Simulation summary

Within r2SCAN, In2Al2PSb3 (space group Pmm2) is found to have a mean atomic volume of 29.6 Å^3/atom.